First-principles data

K₃Mo₂O₇I (P6₃/mmc), at the lattice parameters of K₃Mo₂O₇Br
functional: HSE03
computed band gap: 3.65 eV

SnMgO₂ (P4mm)
functional: rVV10
electron effective mass: 0.52 electron masses

CoNiSi2 (P4/mmm)
functional: LDA
remark: doubtful: it includes the strain energy of another functional's geometry
formation energy: -0.45 eV per atom

TiTaC₂ (R3̄m), uniaxially strained by +0.8% along [11̄00]
functional: PBEsol
volume: 10.5 Å³ per atom